DFT results

orthorhombic lithium aluminum disulfide (space group Pna2$_{1}$) by DFT (PBE) -> magnetization M 0.00 μB per atom